Computed values

HSE06 gives a N–N defect pair (N$_{\mathrm{O}}$–N$_{\mathrm{O}}$) in ferroelectric orthorhombic HfO$_{2}$ (charge +3, spin 1/2, on the O site with 3 Hf at a mean 2.10 Å and the O site with 4 Hf at a mean 2.18 Å, about C1 symmetry, nucleus: Hf with 6 O at 1.96 to 2.35 Å and 2 N at 2.21 to 2.70 Å, 2.7 Å from the atom with the most spin) (remark: the electron may be partly the host's own; the isotropic part lacks core polarization) an A$_{iso}$(¹⁷⁷Hf) of 67.8 MHz and a dipolar ¹⁷⁷Hf hyperfine coupling constant T (A∥ = a$_{iso}$ + 2T) of 6.88 MHz.

HSE06 predicts that a F–N defect pair (F$_{\mathrm{O}}$–N$_{\mathrm{O}}$) in zircon-type HfSiO$_{4}$ (charge +1, spin 1/2, about Cs symmetry, nucleus: Hf with 6 O at 2.05 to 2.24 Å, 1 N at 2.19 Å and 1 F at 2.61 Å, 2.19 Å from the atom with the most spin) (remark: the isotropic part lacks core polarization) has an A$_{iso}$(¹⁷⁷Hf) of -24.1 MHz and a dipolar ¹⁷⁷Hf hyperfine coupling constant T (A∥ = a$_{iso}$ + 2T) of -1.29 MHz.

HSE06 predicts that a Si–vacancy defect pair (Si$_{\mathrm{Hf}}$–V$_{\mathrm{O}}$) in HfZrO$_{4}$ in Pc, No. 7 (polar orthorhombic phase, Hf and Zr in alternate (001) planes, charge +1, spin 1/2, on the O site with 2 Hf and 2 Zr at a mean 2.19 Å, about C1 symmetry, nucleus: Hf with 7 O at 2.07 to 2.26 Å, 3.77 Å from the atom with the most spin) (remark: hardly checked against measurements for such a metal; this charge is never the stable one; the isotropic part lacks core polarization) has an A$_{iso}$(¹⁷⁷Hf) of 12.0 MHz and a dipolar ¹⁷⁷Hf hyperfine coupling constant T (A∥ = a$_{iso}$ + 2T) of 0.51 MHz.